Calculated properties

Crystal & Symmetry & System & Theory & Remark & Result \\
\hline
Ga₃Nb₄ & I4/mmm & - & DFT-r2SCAN & - & mean atomic volume 17 Å3/atom \\
Al₂Co₂AuFeTi₂ & P4̄m2 & - & DFT-PBEsol & not the ground state & density of states N(E) averaged over approximately E_F ± 0.2 eV 0.585 states/eV per atom; spin polarization near the Fermi level 11.83 %; Voigt–Reuss–Hill shear modulus 74.94 GPa; E_Hill 198.0 GPa; c11 271.6 GPa; c12 107.0 GPa \\
Zr3TaC2N2 & R-3m & - & SCAN & - & computed bandgap energy 0.0 eV \\
GaAu₂Mg₂ & Immm & - & WC & - & density of states N(E) averaged over approximately E_F ± 0.2 eV 0.279 states/eV per atom \\
PbZn₂Se₄ & I4̄ & - & DFT-r2SCAN & - & mean atomic volume 26 Å3/atom \\
ScTi3Bi2P2 & P3m1 & P3m1 order with 26% unlike pairs & PET-OMAD-S (machine-learned potential) & doubtful: a label or description may not fit the structure that was computed & energy difference ΔE with respect to the P3m1 arrangement having 24% dissimilar-atom pairs -0.216 meV per atom \\
Co₂Nb & P6₃/mmc & -0.5% uniaxial strain along [0001] & AM05 & - & density of states N(E) averaged over approximately E_F ± 0.4 eV 1.460 states/eV per atom; spin polarization near the Fermi level -6.18 %; maximum local spin moment 0.610 μ_B \\
Mn₂GeIn & P4/mmm & - & DFT-PBEsol & - & bulk modulus 134 GPa \\
Ga₃In₂P₄As & Cm & - & DFT-r2SCAN & - & formation energy -0.4 eV/atom \\
Al₂Hf₆C & Fm3̄m & - & SevenNet-0 (machine-learned potential) & - & Voigt–Reuss–Hill shear modulus 17.80 GPa; E_Hill 50.69 GPa; Hill-averaged Poisson ratio 0.424; longitudinal wave velocity of the polycrystalline aggregate 3.484 km s⁻¹; polycrystalline shear wave velocity 1.263 km s⁻¹; Debye temperature (elastic) 160.6 K \\
Al₂Ir₂FeMnHf₂ & P4̄m2 & - & PET-OMat-S (machine-learned potential) & - & formation energy -0.7 eV/atom \\
Ni₈AuRhV₂ & P4̄m2 & - & DFT-PBEsol & - & ρ 10.44 g/cc; avg. NN distance r_NN 2.408 Å; cell length a 4.607 Å; c-axis length 6.530 Å; mean bond length between the Rh site and its 16 nearest neighbours 2.711 Å \\
Mg2V2O7 & P-1 & +0.5% uniaxial strain along [010] & DFT-HSE06 & doubtful & effective mass of electrons 4.05 m0 \\
CuAu₇ & Cmmm & - & HISS & doubtful: it relaxed to a cell whose proportions differ from the given one's by over 8% & mean atomic volume 17 Å3/atom \\
rock-salt BiLu & - & -1% uniaxial strain along [001] & WC & - & density of states N(E) averaged over approximately E_F ± 0.2 eV 0.152 states/eV per atom; Fermi-surface average of v_F 7.640 10⁵ m/s; strain-induced change in total energy 1.471 meV per atom; axial stress under uniaxial loading (tensile positive) -1.579 GPa \\
Ga₁₂Ni₃CuNb₈ & R3̄m & - & BEEF-vdW & - & mean atomic volume 15 Å3/atom \\